CuBe2GaS4 in I-42m / hybrid DFT (HSE06) / theoretical minimum direct energy gap 3.57 eV / theoretical electronic band gap E$_g$ with SOC included 3.40 eV